DFT results

PBEsol gives CrTi₂HfN₄ in R3m (at 8 GPa) a cell volume per atom of 9 Å³/atom.
EAM (force field) predicts that TiTa₂Mo in P4/mmm has a cell volume per atom of 17 Å³/atom.